(01-12)-oriented InF3 surface, ligand transfer F* + BCl3 → Cl* + BFCl2, which hands Cl to a top In atom (originally bonded to 6 F), periodic surface cell, 1.17 nm² in area
functional: r2SCAN+rVV10
remark: not checked against measurements
adsorption energy before reaction (negative if bound): -1.15 eV
reaction energy (from the separated reactants to the separated products): -0.92 eV
reaction energy (from the separated reactants to the adsorbed products, before desorption): -1.25 eV
desorption energy of the gaseous product: 0.33 eV

hydroxylated (101) face of α-cristobalite (SiO2) bearing 4.9 Q³ silanols per nm², etch step (*O)2SnF2 + HF(g) → (*O)SnF3···*OH (HF adding across the Sn-O back bond; once the site has reacted with 1 HF; Sn in place of the reacting Si atom; the site also has a dative bond to *OH), simulation box with 1.63 nm² in-plane area
functional: r2SCAN+rVV10
highest occupied level of the slab (before the step, relative to vacuum): -8.36 eV
lowest unoccupied level of the slab (before the step, relative to vacuum): -3.52 eV
change in the cell's outward dipole (at the transition state, from the surface before the step): -0.13 e Å

SiH2SiH2 adsorbed on Si-terminated TiSi(210) (axes b < c < a)
functional: rev-vdW-DF2
remark: this method missed its lab check
formation energy (against SiH4(g) and H2(g)): -1.66 eV

gaseous ReO2H, name: hydridodioxorhenium
functional: binary-encounter-Bethe (BEB) theory on Hartree-Fock orbitals with an ωB97M-V threshold
remark: not checked against measurements; its ionization threshold is unsure; Hartree-Fock's electronic state may differ from DFT's; a ground state's spin is unsure
peak total electron-impact ionization cross section: 6.93 Å²
electron energy at the peak of the ionization cross section: 92 eV

polar orthorhombic HfO2 (space group Pca2_1) with 12.5% of the cations replaced by In and 12.5% by Nb, mechanically free, single SQS configuration Hf24In4Nb4O64, uniform polarization flip, spacer layers turn polar and polar layers turn into spacers
functional: r2SCAN+rVV10
mean travel of the anions relative to the cations: 0.569 Å
effective charge of an anion over its travel: -1.95 e

dissociation of adsorbed SiH3OC(CH3)(CHC(CH3)(O)) into adsorbed SiH2OC(CH3)(CHC(CH3)(O)) and an adsorbed H atom on the (0001) surface of Co
functional: rev-vdW-DF2
remark: not checked against measurements; a lower, chelated state may have been missed
reaction energy (each species adsorbed separately): -2.36 eV

gaseous MoO2(NH2)⁻, singlet, anion of: amidodioxomolybdenum
functional: ωB97X-D3(BJ)
Mo-O distance (center to ligand): 1.719 Å
Mo-N distance: 1.980 Å
N-Mo-O angle: 120 degrees
O-Mo-O angle: 120 degrees

GaN:S (P6₃mc) with [S] = 9.2×10²⁰ cm⁻³ (2.08% of N sites), periodic charge-neutral doping, pristine r2SCAN lattice constants, SOC not included
functional: HSE06 on r2SCAN geometries
remark: this method missed its lab check
calculated change in the band gap (undoped host with as many electrons in jellium): -0.102 eV
rise of the absorption edge (undoped host with as many electrons in jellium): 1.250 eV
optical effective mass (undoped host with as many electrons in jellium): 0.399 m_e
unscreened plasma energy (undoped host with as many electrons in jellium): 1.78 eV

an adatom of K on free-standing monolayer GaS
functional: HSE06
remark: not checked against measurements
binding energy of the free neutral atom to the sheet (positive if bound): 1.03 eV

Cr substituting for Se in free-standing monolayer 2H-MoSe2
functional: rev-vdW-DF2
remark: a lower bound, as the guest's own compounds aren't counted; not checked against measurements
formation energy when neutral (Mo-rich, with Cr from bcc Cr): 3.16 eV
formation energy when neutral (Se-rich, with Cr from bcc Cr): 4.08 eV

amorphous In-Ga-Zn-O (In:Ga:Zn = 4:1:1), In atom (bonded to 5 O; 3.33 Å from the defect) at interstitial H (charge +1; as a hydroxyl; nearest metals Ga at 2.4 Å, In at 2.7 Å, In at 2.7 Å, Ga at 2.9 Å and Ga at 3.1 Å)
functional: HSE06 on r2SCAN geometries
remark: such values missed their lab check, which had only other elements; a learned potential made the glass
quadrupole coupling C_Q of ¹¹⁵In: -169 MHz

reaction BF2(NH2)(g) → BF2(g) + NH2(g)
functional: ωB97M-V//ωB97X-D3(BJ)
remark: not checked against measurements
bond dissociation energy at 0 K: 5.90 eV

wurtzite Al0.75Sc0.25N with hafnium substituted on 12.5% of cation sites and a compensating cation-vacancy concentration of 4.17% of cation sites, unstressed, one Al28Sc12Hf6N48 SQS, +P to −P along the lowest unconstrained path located, 48 f.u. switched
functional: r2SCAN+rVV10
remark: not checked against measurements
switching barrier: 36.9 meV per formula unit

single ruthenium adatom on W(110) whose surface layer is a quarter Co
functional: transition-state theory on PBEsol
remark: not checked against measurements; the added element's arrangement is assumed
rate per path of hopping in the easiest direction (25 °C): 3.1e-05 s⁻¹
rate per path of hopping in the easiest direction (100 °C): 0.076 s⁻¹
rate per path of hopping in the easiest direction (250 °C): 560 s⁻¹
rate per path of hopping in the easiest direction (400 °C): 79000 s⁻¹

amorphous WO3 with 4.1 OH per nm² (a model of tungsten's native oxide) versus amorphous SiO2 with 4.1 OH per nm², initial uptake of tricarbonyl(trimethylenemethane)ruthenium after the inhibitor butylphosphonic acid (100 Pa; a layer with a one-molecule gap in each cell wherever it stays), precursor at 10 Pa
functional: transition-state theory on rev-vdW-DF2//r2SCAN+rVV10 (no better than guessing on published processes)
remark: this method missed its lab check on sticking probabilities; first steps on ideal surfaces, not a film's selectivity; one patch of a glass that a learned potential made; the reference surface relaxed to a lower form; the slab has a lower form; this approach missed its lab check on selectivity; uptake on SiO2 may be too high; uptake on oxidised W is rough
log10 of the uptake rate on oxidised W over that on SiO2 (150 °C): 12.6

AlAs, La on the Al site (La_Al)
functional: HSE06
remark: less sure for a partly filled d or f shell
transition level above valence band (+1/0): 0.39 eV
transition level below conduction band (+1/0): 1.70 eV

InGaZnO4 (P2/m), Zn monovacancy paired with an O monovacancy (V_Zn–V_O), cation-ordered cell, minimum-energy defect configuration for every charge state
functional: HSE06
remark: not checked against measurements
lowest principal value of the elastic dipole (positive if it expands the crystal) (charge 0): -3.3 eV
middle principal value of the elastic dipole (positive if it expands the crystal) (charge 0): 0.9 eV
highest principal value of the elastic dipole (positive if it expands the crystal) (charge 0): 6.6 eV

bare RuAl (110) substrate, surface Ru atom (bonded to H, 6 Al and 4 Ru; level with the adsorbate-free surface's top heavy atom; one of 2 alike) beside reacted GeH4 (split into GeH2 (on Ru) and 2 × H (on Ru)), coverage 1.00 × 10¹⁴ cm⁻²
functional: PBEsol ΔSCF on r2SCAN+rVV10 geometries
remark: its lab check passed, but had no case like this; its calibration, in a metal, may not carry over; other products may be lower
core-level Ru 3d5/2 binding energy (from the Fermi level, calibrated to one measured line): 278.66 eV

organosilicate glass (SiCOH) with two methyl groups to three Si (modelled as Si27C18O45H54), reaction Si-CH3 + H2O → Si-OH + CH4 of one molecule with one Si-CH3 bond, lowest found in a search over such bonds
functional: r2SCAN+rVV10
remark: barely checked against measurements; the glass is a bond-switching model; probably about 0.2 eV too low, to judge by coupled cluster on molecules
transition-state energy (relative to the free gas and the empty glass): 1.52 eV

gas-phase ion-pair formation e⁻ + GaCl2(OMe) → GaCl2⁻ + OCH3⁺ (rearranged) + e⁻
functional: CCSD(T)//ωB97X-D3(BJ)
remark: not checked against measurements
thermochemical threshold energy at 0 K: 7.85 eV

amorphous In-Ga-Zn-O (In:Ga:Zn = 1:1:2), O vacancy (charge +1; the missing O was bonded to 2 In and 2 Zn; nearest metals In at 2.0 Å, Zn at 2.0 Å, In at 2.5 Å, Zn at 2.6 Å and Zn at 3.5 Å)
functional: HSE06
remark: not checked against measurements; a learned potential made the glass
energy relative to the mean of the two neighbouring charge states (positive if this form is never stable): 0.35 eV

[Au(H2O)4]³⁺(aq) + C5H7O2⁻(aq) ⇌ [Au(C5H7O2)(H2O)3]²⁺(aq) + H2O, ligand, in any protonation state: acetylacetonate
functional: DLPNO-CCSD(T)/CBS//B3LYP-D4 plus ωB97M-V/SMD solvation with no outer waters
remark: the same calculation in ωB97M-V/SMD missed its lab check; the method's mean absolute error on like measurements is 9.5 log units; a structure keeps a stray imaginary mode
log10 of the binding constant at 25 °C: 51.7

amorphous In-Ga-Zn-O (In:Ga:Zn = 3:1:2), In atom (with a share of the trapped electrons; neighbours O at 2.15, 2.16, 2.22 and 2.31 Å; nearest metal In at 2.82 Å; 2.38 Å from the defect) at interstitial H (charge -1; as a hydroxyl; nearest metals Zn at 2.3 Å, In at 2.4 Å, In at 2.7 Å, In at 2.8 Å and In at 3.0 Å)
functional: LAK ΔSCF on r2SCAN geometries
remark: not checked against measurements; a learned potential made the glass; metals trap two of the electrons, and in HSE06 such forms are almost never as stable as charge +1; includes a lasting rearrangement of the glass; without the cell's charged background, about 0.2 eV higher per unit of positive charge
core-level In 3d binding-energy shift (relative to its element's mean in the defect-free film): -0.06 eV

Li2PtIn (F-43m), after r2SCAN structural relaxation
functional: HSE06 + Boltzmann transport with a constant relaxation time
remark: the same calculation in r2SCAN missed its lab check on Hall coefficients for a constant mean free path; the mean Hall coefficient's sign depends on the scattering that is assumed
ordinary weak-field Hall coefficient at 295 K (negative if electron-like): 0.783 ×10⁻¹⁰ m³/C